At the r2SCAN with semicore states level, a Ga atom (bonded to 5 O at 1.85 to 2.03 Å) (the higher in coupling of 2 such) in amorphous InGaZnO4 (cooled at 270 K/ps) (defect-free, quenched sample 3) (remark: such values missed their lab check; a learned potential made the glass; the sign means little, as η is near 1) shows a NQCC C_Q for Ga-71 of -12.7 MHz.

At the LAK on r2SCAN geometries level, a Ga atom (bonded to 5 O at 1.82 to 2.22 Å) in amorphous In-Ga oxide (In:Ga = 1:1) (defect-free, quenched sample 2) (remark: such values missed their lab check; a learned potential made the glass; the sign means little, as η is near 1) shows a NQCC C_Q for Ga-71 of -23.2 MHz.

At the r2SCAN meta-GGA level, a Ga atom (bonded to 4 O; 3.53 Å from the defect) at an O vacancy holding two H (charge +2; as one H on metal and a hydroxyl; the missing O was bonded to 3 Ga; nearest metals Ga at 1.6 Å, Ga at 2.0 Å, Ga at 2.3 Å, Zn at 3.1 Å and Ga at 3.2 Å) in amorphous Ga-Zn oxide (Ga:Zn = 2:1) (remark: such values missed their lab check; a learned potential made the glass) shows a NQCC C_Q for Ga-71 of 22.6 MHz and an electric field gradient asymmetry parameter of 0.83.

At the HSE06 on r2SCAN geometries level, a Ga atom (bonded to 4 O; 3.84 Å from the defect) at interstitial H (charge +1; as a hydroxyl; nearest metals Ga at 2.4 Å, Zn at 2.6 Å, Zn at 2.8 Å, Ga at 2.8 Å and In at 3.0 Å) in amorphous In-Ga-Zn oxide (In:Ga:Zn = 1:1:2) (remark: such values missed their lab check; a learned potential made the glass; the sign means little, as η is near 1) shows a NQCC C_Q for Ga-71 of 19.0 MHz.

According to HSE06 on r2SCAN geometries, a Ga atom (bonded to 4 O at 1.80 to 1.87 Å) (the highest in coupling of 4 such) in amorphous In-Ga-Zn oxide (In:Ga:Zn = 1:3:6) (defect-free, quenched sample 3) (remark: such values missed their lab check; a learned potential made the glass) has a NQCC C_Q for Ga-71 of 20.0 MHz.

At the LAK on r2SCAN geometries level, a Ga atom (bonded to 4 O at 1.77 to 2.00 Å) in amorphous Ga2O3 (a-Ga2O3) (sample 4, generated by quenching, no defect introduced) (remark: such values missed their lab check; a learned potential made the glass) shows a NQCC C_Q for Ga-71 of -33.1 MHz.

According to r2SCAN meta-GGA, a Ga atom (bonded to 4 O; 3.81 Å from the defect) at interstitial H (charge +1; as a hydroxyl; nearest metals Ga at 2.4 Å, In at 2.7 Å, In at 2.7 Å, Ga at 3.0 Å and Zn at 3.3 Å) in amorphous In-Ga-Zn oxide (In:Ga:Zn = 1:3:2) (remark: such values missed their lab check; a learned potential made the glass) has a NQCC C_Q for Ga-71 of 11.6 MHz and an electric field gradient asymmetry parameter of 0.23.

At the r2SCAN meta-GGA level, a Ga atom (bonded to 4 O at 1.85 to 1.93 Å) in amorphous In-Ga-Zn oxide (In:Ga:Zn = 5:1:3) (defect-free, quenched sample 2) (remark: such values missed their lab check; a learned potential made the glass) shows a NQCC C_Q for Ga-71 of -10.9 MHz and an electric field gradient asymmetry parameter of 0.83.